Simulation summary

We ran r²SCAN on Ba2Ru3B5 (space group C2) and found that its G is 64.1 GPa, its elastic modulus is 168 GPa, its ν is 0.31, its calculated density is 6.91 g/cm3, its bulk modulus under hydrostatic loading is 143 GPa and its universal anisotropy is 1.6.

We ran r²SCAN on LaNi₄Al (space group Cmmm) and found that its per-atom electron population of the occupied La(5d) states is 2.5, its La 5d-band center vs. E_F (occupied states) is -2.81 eV, its per-atom electron population of the occupied La(4f) states is 0.2, its La 4f-band center vs. E_F (occupied states) is -1.86 eV, its per-atom electron population of the occupied Ni(3d) states is 8.9 and its Ni 3d-band center vs. E_F (occupied states) is -1.82 eV.

We ran r²SCAN on Ag₄ZnSn (space group P4/mmm) and found that its plasma frequency is 7.33 eV, its square root of the mean-square Fermi velocity is 12.2 ×10⁵ m/s, its ρ_0λ product is 11.7 ×10⁻¹⁶ Ω m², its minimum unscreened plasma frequency is 6.60 eV, its maximum plasma frequency is 7.67 eV and its ρ × λ (best axis) is 10.6 ×10⁻¹⁶ Ω m².

We ran HSE on Ba₂PI (space group R-3m) and found that its computed minimum direct energy gap is 1.91 eV, its computed SOC-corrected band gap is 1.88 eV and its computed smallest direct gap including spin–orbit coupling (SOC) is 1.88 eV.